Calculated properties

Formula, Symmetry, Case, Functional, Remark, Result
the Si adatom on Hf-terminated CuAl2-type Hf2Si(110), -, top atoms shifted to the lowest form found in the cut's own cell, RPBE, not checked against measurements; this form of the face wouldn't be stable in equilibrium, "effective formation energy for the stoichiometric composition of the bulk at 300 °C, relative to that bulk 0.19 eV"
extra Sc atom adsorbed on the terminating Sc/Si layer of CrB-type ScSi(001), -, ideal cut, RPBE, not checked against measurements; uses lower magnetic states in which it wasn't relaxed, "effective formation energy for the stoichiometric composition of the bulk at 300 °C, relative to that bulk 1.39 eV"
Al vacancy on Al-terminated D023 Al3Zr(001), -, "ideal cut, lowest-energy termination", PBEsol, not checked against measurements; this ideal face wouldn't be stable in equilibrium, "effective formation energy for the stoichiometric composition of the bulk at 300 °C, relative to that bulk 0.43 eV"
VSi2, P6222, vanadium self-interstitial, r2SCAN, not checked against measurements, effective defect formation energy in the stoichiometric compound at 300 °C 5.71 eV
RuSi, Pm-3m, Ru-Si divacancy, RPBE, the same calculation in r2SCAN missed its lab check on diffusion in compounds, effective defect formation energy in the stoichiometric compound at 300 °C 1.50 eV
Ta2Si, I4/mcm, silicon-on-tantalum-site plus tantalum monovacancy pair, r2SCAN, this method missed its lab check on diffusion in compounds, effective defect formation energy in the stoichiometric compound at 300 °C 4.72 eV
Al adatom on the Al/Cu-terminated (20-1) surface of C2/m CuAl, -, "top atoms shifted to the lowest form found in the cut's own cell, cell with β = 125°", RPBE, not checked against measurements; this form of the face wouldn't be stable in equilibrium, "effective formation energy for the stoichiometric composition of the bulk at 300 °C, relative to that bulk 0.21 eV"
TiAl2, Cmmm, "Ti_i center, with the a axis shorter than b", r2SCAN, not checked against measurements; uses lower magnetic states in which it wasn't relaxed, effective defect formation energy in the stoichiometric compound at 300 °C 4.23 eV
Al adatom on Al-terminated L12 Al3Sc(210), -, "ideal cut, lowest-energy termination", RPBE, not checked against measurements; this ideal face wouldn't be stable in equilibrium, "effective formation energy for the stoichiometric composition of the bulk at 300 °C, relative to that bulk -0.30 eV"
NbSi2, P6222, Si_i center, RPBE, not checked against measurements, effective defect formation energy in the stoichiometric compound at 300 °C 3.21 eV
the Si vacancy on Si-terminated C49 ZrSi2(110), -, top atoms shifted to the lowest form found in the cut's own cell, RPBE, not checked against measurements; this form of the face wouldn't be stable in equilibrium, "effective formation energy for the stoichiometric composition of the bulk at 300 °C, relative to that bulk -0.18 eV"
Zr adatom on the Al/Zr-terminated L1_2-Zr3Al(100) surface, -, top atoms shifted to the lowest form found in the cut's own cell, RPBE, not checked against measurements; its lowest form is Zr on Al's site plus Al adatom, "effective formation energy for the stoichiometric composition of the bulk at 300 °C, relative to that bulk 1.18 eV"
Ru2Si, Pnma, Ru-Si divacancy, r2SCAN, this method missed its lab check on diffusion in compounds; its lowest form is 2 × Ru vacancy plus Ru on Si's site; uses lower magnetic states in which it wasn't relaxed, effective defect formation energy in the stoichiometric compound at 300 °C 3.43 eV
Al3Cu2, P-3m1, Cu_i center, RPBE, not checked against measurements, effective defect formation energy in the stoichiometric compound at 300 °C 0.34 eV
Al vacancy on Al/Pt-terminated fluorite PtAl2(110), -, ideal cut, RPBE, not checked against measurements; this ideal face wouldn't be stable in equilibrium, "effective formation energy for the stoichiometric composition of the bulk at 300 °C, relative to that bulk 0.83 eV"
LiAl3, Pm-3m, V_Li center, r2SCAN, this method missed its lab check on diffusion in compounds, effective defect formation energy in the stoichiometric compound at 300 °C 0.62 eV
CaAl2, Fd-3m, Ca_i center, RPBE, not checked against measurements; its lowest form is Ca on Al's site plus Al interstitial, effective defect formation energy in the stoichiometric compound at 300 °C 3.84 eV; pair binding energy for Ca on Al's site and Al interstitial (> 0 is attractive) 0.61 eV
TiSi2, Cmcm, interstitial Si, r2SCAN, not checked against measurements, effective defect formation energy in the stoichiometric compound at 300 °C 4.26 eV
Ti vacancy on Al/Ti-terminated D022 Al3Ti(112), -, ideal cut, PBEsol, not checked against measurements; uses lower magnetic states in which it wasn't relaxed; this ideal face wouldn't be stable in equilibrium, "effective formation energy for the stoichiometric composition of the bulk at 300 °C, relative to that bulk 0.05 eV"
CaSi, Cmcm, silicon-on-calcium-site plus calcium monovacancy pair, RPBE, the same calculation in r2SCAN missed its lab check on diffusion in compounds, effective defect formation energy in the stoichiometric compound at 300 °C 3.05 eV
Si adatom on Mo/Si-terminated A15 Mo3Si(100), -, "ideal cut, lowest-energy termination", r2SCAN, not checked against measurements, "effective formation energy for the stoichiometric composition of the bulk at 300 °C, relative to that bulk 0.76 eV"
the Rh adatom on Rh/Si-terminated B20 RhSi(100), -, "ideal cut, lowest-energy termination", PBEsol, not checked against measurements, "effective formation energy for the stoichiometric composition of the bulk at 300 °C, relative to that bulk 1.28 eV"
the Ca vacancy on Ca/Si-terminated R-3m CaSi2(10-11), -, "ideal cut, lowest-energy termination", RPBE, not checked against measurements; uses lower magnetic states in which it wasn't relaxed; this ideal face wouldn't be stable in equilibrium, "effective formation energy for the stoichiometric composition of the bulk at 300 °C, relative to that bulk 0.31 eV"
Os surface vacancy on CsCl-structured OsSi(110) with mixed Os–Si termination, -, ideal cut, RPBE, not checked against measurements; this ideal face wouldn't be stable in equilibrium, "effective formation energy for the stoichiometric composition of the bulk at 300 °C, relative to that bulk 0.12 eV"
vacancy on the Hf sublattice at the Hf/Si-terminated (001) facet of HfSi2 (C49), -, ideal cut, PBEsol, not checked against measurements; its lowest form is Si vacancy plus Si on Hf's site; this ideal face wouldn't be stable in equilibrium, "effective formation energy for the stoichiometric composition of the bulk at 300 °C, relative to that bulk 0.82 eV"
IrSi, Pnma, Si_i center, RPBE, "not checked against measurements; the perfect crystal would probably distort at 0 K; the crystal distorts easily, so it may depend on the cell; may not be converged with the cell's size", effective defect formation energy in the stoichiometric compound at 300 °C 2.89 eV
V_Ni at the Si-terminated (101) surface of MnP-type NiSi, -, top atoms shifted to the lowest form found in the cut's own cell, r2SCAN, not checked against measurements; may depend on the cell's size; this form of the face wouldn't be stable in equilibrium, "effective formation energy for the stoichiometric composition of the bulk at 300 °C, relative to that bulk -0.28 eV"
adsorbed Si atom on Hf/Si-terminated HfSi(110) (FeB type), -, ideal cut, RPBE, "not checked against measurements; another, rearranged cut of this plane is lower; this ideal face wouldn't be stable in equilibrium", "effective formation energy for the stoichiometric composition of the bulk at 300 °C, relative to that bulk -0.17 eV"
Zr2Si, I4/mcm, Zr-Si divacancy, r2SCAN, this method missed its lab check on diffusion in compounds; its lowest form is 2 × Si vacancy plus Si on Zr's site; uses lower magnetic states in which it wasn't relaxed, effective defect formation energy in the stoichiometric compound at 300 °C 5.75 eV
ScAl2, Fd-3m, scandium-on-aluminum-site plus aluminum monovacancy pair, r2SCAN, this method missed its lab check on diffusion in compounds, effective defect formation energy in the stoichiometric compound at 300 °C 2.72 eV
LaAl2, Fd-3m, lanthanum-on-aluminum-site plus aluminum monovacancy pair, r2SCAN, this method missed its lab check on diffusion in compounds, effective defect formation energy in the stoichiometric compound at 300 °C 2.66 eV
Ni adatom on Al/Ni-terminated D513 Ni2Al3(11-20), -, ideal cut, r2SCAN, not checked against measurements; uses lower magnetic states in which it wasn't relaxed; this ideal face wouldn't be stable in equilibrium, "effective formation energy for the stoichiometric composition of the bulk at 300 °C, relative to that bulk 0.30 eV"